r2SCAN on HSE06 geometries gives magnesium incorporated on the germanium sublattice (Mg_Ge) in α-quartz GeO2 (q = +1, S = 3/2, approximately C2 symmetry) (remark: a lower, rearranged state exists; the ground state is unsure) a summed spin population Σρ(Ge) of -0.05 electrons, a summed spin population Σρ(Mg) of -0.01 electrons and a summed spin population Σρ(O) of 3.07 electrons.